compound & case & functional & remark & ¹⁷O quadrupole coupling constant (C_Q) [MHz] \\
\hline
amorphous InGaZnO$_4$ with a low mass density of 5.24 g cm⁻³ & O atom (bonded to 2 In, 1 Ga and 1 Zn at 1.84 to 2.40 Å), defect-free, melt-quenched sample 2 & HSE06 on r²SCAN geometries & such values missed their lab check; a learned potential made the glass & -3.33 \\